Calculated properties

| Formula | Symmetry | Case | Theory | Remark | Result |
|---|---|---|---|---|---|
| α-Ti | P63/mmc | - | TM | - | density of states within about 0.2 eV of the Fermi level 1.031 states/eV per atom; mean Fermi velocity 2.872 10⁵ m/s |
| GaHf4Si | I422 | - | r²SCAN | - | density 11.78 g/cm³; mean distance to the nearest neighbour 2.753 Å; lattice constant a 6.619 Å; lattice constant c 5.224 Å; mean distance from the Hf site to its 15 nearest neighbours 3.198 Å |
| HgMgSe2 | P-4m2 | +3.6% biaxial strain in the (001) plane | GGA-PBEsol | without LO-TO splitting | highest zone-center phonon frequency 274 cm-1 |
| Na2LiAgBe4Sb4 | C2/m | - | PET-OMat-S (machine-learned potential) | - | bulk modulus 37 GPa |
| Sc4Zr3TiIn4 | C2/m | - | HISS | - | volume 22 Å³/atom |
| In2ZnCl4 | C2/m | - | LDA | - | lowest optical phonon at the zone centre (negative if imaginary) 40.37 cm⁻¹ |
| ZrTaV10 | C2/m | - | GGA-PBEsol | - | density of states within about 0.4 eV of the Fermi level 1.598 states/eV per atom; shear modulus (Hill average) 24.31 GPa; Young's modulus (Hill average) 69.73 GPa; Poisson's ratio (Hill average) 0.434; longitudinal speed of sound in a polycrystal 5.225 km/s; transverse speed of sound in a polycrystal 1.779 km/s |
| Zn2AgZr | P4/mmm | - | TM | - | volume 17 Å³/atom |
| Ba4SSe3 | R-3m | - | GGA-PBEsol | without LO-TO splitting | highest zone-center phonon frequency 210 cm-1 |
| PbGa2PdCa | I4mm | - | HSE | - | lowest optical phonon at the zone centre (negative if imaginary) 62.48 cm⁻¹ |
| AlZr6N | R-3 | - | MACE-MPA-0 (machine-learned potential) | - | shear modulus (Hill average) 32.84 GPa; Young's modulus (Hill average) 89.03 GPa; elastic constant C11 154.2 GPa; elastic constant C12 73.97 GPa; elastic constant C13 68.12 GPa; elastic constant C33 200.2 GPa |
| Zn3CdTe4 | P-43m | - | PET-OMat-S (machine-learned potential) | - | lowest optical phonon at the zone centre (negative if imaginary) 42.07 cm⁻¹ |
| Pt3Mg | Cmmm | - | r²SCAN | - | phonon-limited resistivity at 300 K 7 μΩ cm |
| Cu3PSe4 | P-43m | - | GGA-PBEsol | - | lowest optical phonon at the zone centre (negative if imaginary) 58.15 cm⁻¹ |
| Al2In2NAs3 | P-4m2 | - | PBEsol+D3(BJ)-ATM | without LO-TO splitting | highest zone-center phonon frequency 427 cm-1 |
| SnY4Ge3 | Cm | - | MACE-MPA-0 (machine-learned potential) | - | volume 24 Å³/atom |
| InGeTe2 | R-3m | +1% uniaxial strain along [1-100], other dimensions held | r²SCAN | without LO-TO splitting | highest zone-center phonon frequency 143 cm-1 |
| Ta5Ru | Cmmm | +3% uniaxial strain along [100] | r²SCAN | - | density of states within about 0.2 eV of the Fermi level 0.730 states/eV per atom; energy relative to the unstrained cell 9.660 meV/atom; uniaxial stress, positive in tension 6.467 GPa |
| AlB2P2Sb | P3m1 | on the lattice of GaB2P2Sb | HISS | - | lowest optical phonon at the zone centre (negative if imaginary) 106.5 cm⁻¹ |
| Pb4SSe2Te | R3m | - | HSE | - | calculated smallest direct gap 0.909 eV |
| VMg2O3 | Immm | - | LAK | - | net magnetic moment 0.0 μB/atom |
| BCl3 | P63/m | at 4 GPa | DD-r²SCANH | - | calculated band gap 7.4 eV |
| Rb2P3N3 | Fmmm | - | LDA | doubtful | mean electron effective mass 0.30 m_e |
| MgAgCaSi2 | I-4m2 | - | TPSS | - | volume 20 Å³/atom |